compound & case & functional & remark & result \\
\hline
near-interface Ge dangling bond with three Ge back-bonds at HfO$_{2}$/Ge(001) & 0.7 Å into the Ge from interface 2, the lower (001) face of Ge against HfO2, total charge +1, reaction: Ge-H → bare Ge + H in a nearby bond & r2SCAN + harmonic transition-state theory & one path at one site in one model; an end point may not be fully relaxed; a carrier stays in the bands, so the reacting atoms have another charge; only H's modes are counted; no tunnelling; not checked against measurements & KIE (k$_{H}$/k$_{D}$) of the forward reaction at 125 °C 1.8; KIE (k$_{H}$/k$_{D}$) of the forward reaction at 400 °C 1.6 \\
near-interface N dangling bond back-bonded to three Ga atoms in HfO$_{2}$/GaN(0001) & 1.2 Å into the GaN from interface 2, the N face, (000-1), of GaN against HfO2, total charge 0, reaction: N-H → bare N + H on a nearby anion & r2SCAN + harmonic transition-state theory & one path at one site in one model; only H's modes are counted; no tunnelling; not checked against measurements & KIE (k$_{H}$/k$_{D}$) of the forward reaction at 125 °C 4.2; KIE (k$_{H}$/k$_{D}$) of the forward reaction at 400 °C 2.4; reverse H/D kinetic isotope effect at 125 °C 3.9; reverse H/D kinetic isotope effect at 400 °C 2.5 \\
an O dangling bond (backed by three Hf) near the interface of amorphous HfO2 on monolayer WS2 & 1.8 Å into the amorphous HfO2 from interface 1, total charge 0, reaction: O-H + H′2 → O-H′ + HH′ & r2SCAN+rVV10 + harmonic transition-state theory & one path at one site in one model; an end point may not be fully relaxed; more than one step, with one saddle converged; only H's modes are counted; no tunnelling; not checked against measurements & KIE (k$_{H}$/k$_{D}$) of the forward reaction at 125 °C 3.0; KIE (k$_{H}$/k$_{D}$) of the forward reaction at 400 °C 2.5 \\
SiO2 on Si0.75Ge0.25(001) strained to Si & Si dangling bond (backed by two Si and one Ge, a model of the Pb1 centre) near the interface, 1.0 Å into the Si0.75Ge0.25 from interface 1, total charge 0, reaction: Si-F + H2O → Si-OH + HF & r2SCAN + harmonic transition-state theory & one path at one site in one model; a higher saddle may be missing; only H's modes are counted, with one too many at the saddle; no tunnelling; not checked against measurements & KIE (k$_{H}$/k$_{D}$) of the forward reaction at 125 °C 0.9; KIE (k$_{H}$/k$_{D}$) of the forward reaction at 400 °C 1.0; reverse H/D kinetic isotope effect at 125 °C 0.7; reverse H/D kinetic isotope effect at 400 °C 0.9 \\
an O vacancy near the interface of Al2O3 on Al0.25Ga0.75N(0001) & 4.8 Å into the amorphous Al2O3 from interface 1, the Ga face, (0001), of Al0.25Ga0.75N against Al2O3, total charge +2, reaction: H in the O vacancy + H on a nearby anion → the vacancy + H2 & r2SCAN + harmonic transition-state theory & one path at one site in one model; only H's modes are counted, with one too many at the saddle; no tunnelling; not checked against measurements & KIE (k$_{H}$/k$_{D}$) of the forward reaction at 125 °C 2.8; KIE (k$_{H}$/k$_{D}$) of the forward reaction at 400 °C 1.7; reverse H/D kinetic isotope effect at 125 °C 1.7; reverse H/D kinetic isotope effect at 400 °C 1.5 \\
O vacancy near the amorphous Al$_{2}$O$_{3}$/amorphous SiO$_{2}$ interface & 2.1 Å into the amorphous Al2O3 from interface 1, total charge +2, reaction: H in the O vacancy + H on a nearby anion → the vacancy + H2 & r2SCAN + harmonic transition-state theory & one path at one site in one model; an end point may not be fully relaxed; may include a change elsewhere in the stack; the reactants have a lower arrangement; only H's modes are counted; no tunnelling; not checked against measurements & KIE (k$_{H}$/k$_{D}$) of the forward reaction at 125 °C 4.0; KIE (k$_{H}$/k$_{D}$) of the forward reaction at 400 °C 2.4 \\
an O vacancy near the interface of SiO2 on the polar faces of GaN & 1.2 Å into the amorphous SiO2 from interface 1, the Ga face, (0001), of GaN against SiO2, total charge 0, reaction: the O vacancy + H2 → 2 H on its cations & r2SCAN + harmonic transition-state theory & one path at one site in one model; more than one step, with one saddle converged; only H's modes are counted, with one too many at the saddle; no tunnelling; not checked against measurements & KIE (k$_{H}$/k$_{D}$) of the forward reaction at 125 °C 0.8; KIE (k$_{H}$/k$_{D}$) of the forward reaction at 400 °C 1.0; reverse H/D kinetic isotope effect at 125 °C 0.9; reverse H/D kinetic isotope effect at 400 °C 0.9 \\
Si-centred dangling bond with mixed Si₂Ge back-bonding in HfO$_{2}$/SiO$_{2}$/Si$_{0.75}$Ge$_{0.25}$(001) strained to Si & 0.4 Å into the Si0.75Ge0.25 from interface 1, the upper (001) face of Si0.75Ge0.25 against SiO2, total charge 0, reaction: Si• + HCl → Si-Cl + H & r2SCAN + harmonic transition-state theory & one path at one site in one model; the released atom ends up bonded, not free; an end point may not be fully relaxed; only H's modes are counted, with one too many at the saddle; no tunnelling; not checked against measurements & KIE (k$_{H}$/k$_{D}$) of the forward reaction at 125 °C 2.4; KIE (k$_{H}$/k$_{D}$) of the forward reaction at 400 °C 1.6 \\
Si dangling bond (Ge, O, Si back bonds) near the interface in HfO$_{2}$/SiO$_{2}$/Si$_{0.5}$Ge$_{0.5}$(001) strained to match Si & 0.4 Å into the Si0.5Ge0.5 from interface 4, the lower (001) face of Si0.5Ge0.5 against SiO2, total charge 0, reaction: Si-H + HF → Si-F + H2 & r2SCAN + harmonic transition-state theory & one path at one site in one model; only H's modes are counted; no tunnelling; not checked against measurements & KIE (k$_{H}$/k$_{D}$) of the forward reaction at 125 °C 3.3; KIE (k$_{H}$/k$_{D}$) of the forward reaction at 400 °C 2.2; reverse H/D kinetic isotope effect at 125 °C 2.0; reverse H/D kinetic isotope effect at 400 °C 1.9 \\
an O vacancy near the interface of GeO2 on Ge(001) & 1.9 Å into the amorphous GeO2 from interface 1, total charge +1, reaction: Ge-H-Ge → Ge-Ge + H on a nearby anion & r2SCAN + harmonic transition-state theory & one path at one site in one model; only H's modes are counted; no tunnelling; not checked against measurements & KIE (k$_{H}$/k$_{D}$) of the forward reaction at 125 °C 1.9; KIE (k$_{H}$/k$_{D}$) of the forward reaction at 400 °C 1.6 \\
regular O atom near the interface of HfO$_{2}$ on Si(001) & 1.2 Å into the amorphous HfO2 from interface 2, the lower (001) face of Si against HfO2, total charge +1, reaction: H in a bond of the channel → H on the interface's O & r2SCAN + harmonic transition-state theory & one path at one site in one model; the reactants have a lower arrangement; only H's modes are counted; no tunnelling; not checked against measurements & KIE (k$_{H}$/k$_{D}$) of the forward reaction at 125 °C 2.2; KIE (k$_{H}$/k$_{D}$) of the forward reaction at 400 °C 1.7 \\
O_2Ge≡Si• center near the SiO$_{2}$/Ge(001) interface & 1.1 Å into the amorphous SiO2 from interface 2, total charge 0, reaction: Si• + H2 → Si-H + H & r2SCAN + harmonic transition-state theory & one path at one site in one model; the bonds that change differ from those named; the released atom ends up bonded, not free; an end point may not be fully relaxed; the path dips below its start; only H's modes are counted; no tunnelling; the same calculation in HSE06 missed its lab check & KIE (k$_{H}$/k$_{D}$) of the forward reaction at 125 °C 4.1; KIE (k$_{H}$/k$_{D}$) of the forward reaction at 400 °C 2.7 \\
an O vacancy near the interface of orthorhombic HfO2(100) on amorphous SiO2 & 5.0 Å into the amorphous SiO2 from interface 1, total charge +1, reaction: Si-H-Si → Si-Si + H on a nearby anion & r2SCAN + harmonic transition-state theory & one path at one site in one model; may include a change elsewhere in the stack; only H's modes are counted; no tunnelling; not checked against measurements & KIE (k$_{H}$/k$_{D}$) of the forward reaction at 125 °C 1.9; KIE (k$_{H}$/k$_{D}$) of the forward reaction at 400 °C 1.6 \\
an O vacancy near the interface of Al2SiO5 on GaN(0001) & 2.4 Å into the amorphous Al2SiO5 from interface 1, the Ga face, (0001), of GaN against Al2SiO5, total charge 0, reaction: Si-Si + H2 → Si-H + H-Si & r2SCAN + harmonic transition-state theory & one path at one site in one model; the reactants have a lower arrangement; only H's modes are counted; no tunnelling; not checked against measurements & KIE (k$_{H}$/k$_{D}$) of the forward reaction at 125 °C 3.8; KIE (k$_{H}$/k$_{D}$) of the forward reaction at 400 °C 2.6 \\